First-principles data

With PBEsol, we obtain for Al2CuNi in Imm2, no. 44 (uniaxial strain ε = +0.5% along [001]) (remark: doubtful) a σ_uniaxial (tensile > 0) of 0.627 GPa.
With r2SCAN, we obtain for FeTiSr2O6 in Fm-3m, no. 225 (uniaxial strain ε = -1.5% along [110]) a σ_uniaxial (tensile > 0) of -3.848 GPa.
Calculations on Sn3TiS5Se3 in P3m1, no. 156 (uniaxial ε_[1-100] = +2.4%, ε⊥ = 0) with PBE+D3(BJ) yield a σ_uniaxial (tensile > 0) of 2.719 GPa.
With r2SCAN, we obtain for CdPb3SeTe3 in Pmmm, no. 47 (uniaxial strain ε = -3.6% along [010]) a σ_uniaxial (tensile > 0) of -4.972 GPa.